{"formula": "vitreous GeS2", "case": "reaction Ge-S + HCl → Ge-Cl + H-S of one molecule with one Ge-S bond, at one 2.14 Å bond picked for a low product, with the attacked Ge bonded to 3 S, and the leaving S to 2 Ge at an angle of 104° to the bond", "xc": "r²SCAN+rVV10", "remark": "this method missed its lab check on reaction energies; a learned potential made the glass; the molecule splits at another bond first; the attacked bond doesn't fully break", "reaction energy ΔE referenced to the isolated molecule and the bare glass, negative if favorable [eV]": -0.88}
{"formula": "atomic H adsorbed on Al-terminated γ-TiAl(110) precovered with 8.8 H per nm²", "case": "1.37 nm² cell", "xc": "rev-vdW-DF2", "net atoms-in-molecules (AIM) charge of the adsorbate [e]": -0.85, "adsorption-induced work function shift Δφ [eV]": 0.27, "maximum harmonic vibrational wavenumber of the adsorbate [1/cm]": 1226}
{"formula": "Si0.5Ge0.5(100), with OH on each dimer's Si and H on its Ge, on alternate sides of the row", "case": "C atom (in C8H25N4Zr; bonded to 3 H and N; one of 8 alike) of reacted Zr(NMe2)4 (turned into C8H25N4Zr (with H from the slab, on O)), coverage 0.82 per nm²", "xc": "r²SCAN on r²SCAN+rVV10 geometries", "remark": "one random arrangement of the alloy; other products may be lower", "Bader charge on C in the ground state [e]": 0.31, "q_Bader(C) with the core hole (hole charge included) [e]": -0.80, "gain in QTAIM electron population of the adsorbate due to the core hole (exaggerates the charge transfer)": 0.08, "difference between the highest and lowest initial-state C 1s shifts of like atoms [eV]": 0.54}
{"formula": "reactant complex of the gas-phase abstraction Cu(iPr-amd) + O → Cu(CH3CH(CH2)NC(CH3)NCH(CH3)CH3) + OH", "case": "triplet; iPr-amd: N,N'-diisopropylacetamidinate", "xc": "ωB97X-D3(BJ)", "S − ΣS(free reactants) at 298 K, 1 bar [J/(mol K)]": -110.9, "copper–oxygen interatomic distance for the additional bond joining the reactants [Å]": 1.76, "Mayer bond index of the additional Cu–O bond joining the two reactants": 1.12, "q_Hirshfeld (first reactant fragment) [e]": 0.36, "net unpaired spin population on the atoms from the first reactant": 0.86}
{"formula": "CoO2Pt", "sg": "R-3m, #166", "case": "delafossite structure, in shear on (0001) along [0-110], other stresses relaxed", "xc": "RPBE", "remark": "the same calculation in r2SCAN missed its lab check", "ideal shear strength (first maximum of the true stress) [GPa]": 27.8}
{"formula": "gas-phase reaction SiH2ClN(CH3)2 + HCl → SiHCl2N(CH3)2 + H2", "xc": "transition-state theory with Eckart tunneling on PBE0-D3(BJ)//ωB97X-D3(BJ)", "remark": "the same calculation in ωB97M-V missed its lab check on rates", "log₁₀[k∞(100 °C)/(cm³ molec⁻¹ s⁻¹)]": -29.3, "log₁₀[k∞(200 °C)/(cm³ molec⁻¹ s⁻¹)]": -25.8, "log₁₀[k∞(300 °C)/(cm³ molec⁻¹ s⁻¹)]": -23.5, "log₁₀[k∞(400 °C)/(cm³ molec⁻¹ s⁻¹)]": -21.9}
{"formula": "quartz (O2Si)", "sg": "P3221, #154", "case": "pair made of Si-site C and a Li interstitial, in its lowest form at each charge", "xc": "r²SCAN", "remark": "the supercell may bias an open shell's anisotropy; not checked against measurements", "minimum principal component of the elastic dipole tensor for q = 0 (positive = expansive) [eV]": -5.4, "middle principal value of the elastic dipole tensor Pij at q = 0 (positive = expands the crystal) [eV]": -2.7, "elastic dipole tensor, max. principal value (q = 0, > 0 for expansion) [eV]": 9.0}
{"formula": "gaseous As(tBu)", "case": "name: (tert-butyl)arsenic", "xc": "binary-encounter-Bethe (BEB) theory on G0W0 levels//ωB97X-D3(BJ)", "remark": "not checked against measurements", "electron-impact total ionization cross section (TICS) at 70 eV [Å²]": 16.2, "electron-impact total ionization cross section (TICS) at 100 eV [Å²]": 15.3, "electron-impact total ionization cross section (TICS) at 200 eV [Å²]": 11.7, "electron-impact total ionization cross section (TICS) at 500 eV [Å²]": 6.68, "electron-impact total ionization cross section (TICS) at 1000 eV [Å²]": 4.00}